Simulation summary

Task: estimate the DD-r2SCAN result for a Cl substitutional on C complexed with a vanadium substitutional on Si in 4H-SiC in P6₃mc (C(h) and Si(h) sites, total moment 2 μB at q = 0 and 3 μB at q = -1, metastable geometry at q = 0) (remark: the spin is unsure; depends on the cell's size; such values missed their lab check).
Answer: PL band width W(0 K) for hole capture by the -1 state 0.48 eV

Task: estimate the HSE06 result for a Sc substitutional on Hf complexed with a missing O atom in monoclinic HfO₂ in P2₁/c (O site, CN = 4 (Hf), d_avg = 2.20 Å, M = 1 μB (q = 0), 0 μB (q = -1), metastable at q = 0) (remark: the host also self-traps holes; such values missed their lab check).
Answer: PL band width W(0 K) for hole capture by the -1 state 0.49 eV